Formula & System & Theory & Remark & Result \\
\hline
gas-phase reaction H2O + Si(NH2)4 → NH3 + Si(OH)(NH2)3 & second reactant: a molecular model of an amino group; surface modeled: silicon nitride & r2SCAN-D4//ωB97X-D3(BJ) & not checked against measurements & activation enthalpy ΔH‡ at 298 K for the singlet pathway from isolated reactants 59.8 kJ mol⁻¹ \\
gas-phase reaction Hf(tBu)(NMe2)3 → HfH(NMe2)3 + Me2C=CH2 & - & CCSD(T)//PBE0-D3(BJ) & not checked against measurements & ΔH‡ (298 K), one step 144.2 kJ mol⁻¹ \\
the gas-phase reaction Al(CH3CH(CH2)CH3)2(Me-amd) → Al(CH3CH(CH2)CH3)(Me-amd)(CH3) + CH3CHCH2 & Me-amd: N,N'-dimethylacetamidinate & rev-vdW-DF2//PBE0-D3(BJ) & the same calculation in ωB97M-V missed its lab check on main-group barriers & enthalpy of activation at 298 K for a single step 195.9 kJ mol⁻¹ \\
the gas-phase silylation Sc(MeCp)3 + SiH4 → Sc(MeCp)2(SiH3) + MeCpH & MeCpH: 1-methylcyclopentadiene & PW6B95-D3(BJ)//ωB97X-D3(BJ) & not checked against measurements; the saddle lies below the separated products & activation enthalpy ΔH‡ at 298 K for the singlet pathway from isolated reactants 91.5 kJ mol⁻¹ \\
gas-phase reaction V(NEt2)4 → VH(NEt2)3 + EtN=CHMe & - & r2SCAN-D4//PBE0-D3(BJ) & not checked against measurements & ΔH‡ (298 K), one step 194.3 kJ mol⁻¹ \\
the gas-phase reaction Si(CH3)3(N(CH3)2) + SiH(OSiH3)3 → SiH(CH3)3 + Si(OSiH3)3(N(CH3)2) & second reactant: a molecular model of a hydride; surface modeled: silica & r2SCAN-D4//ωB97X-D3(BJ) & not checked against measurements & activation enthalpy ΔH‡ at 298 K for the singlet pathway from isolated reactants 89.3 kJ mol⁻¹ \\
gas-phase reaction Si(OtBu)4 + H2O → Si(OH)(OtBu)3 + tBuOH & - & ωB97M-V//PBE0-D3(BJ) & not checked against measurements; the barrier from the reactants' complex may be much higher & ΔH‡ (298 K), one step, relative to separated reactants 125.3 kJ mol⁻¹; apparent Gibbs free energy barrier of the single step at 298 K and 1 bar, relative to infinitely separated reactants 173 kJ mol⁻¹; apparent Gibbs free energy barrier of the single step at 500 K and 1 bar, relative to infinitely separated reactants 204 kJ mol⁻¹; apparent Gibbs free energy barrier of the single step at 700 K and 1 bar, relative to infinitely separated reactants 235 kJ mol⁻¹ \\
the gas-phase reaction AlH(CH3)2 → AlH(CH2) + CH4 & - & rev-vdW-DF2//PBE0-D3(BJ) & the same calculation in ωB97M-V missed its lab check on main-group barriers & enthalpy of activation at 298 K for a single step 286.5 kJ mol⁻¹ \\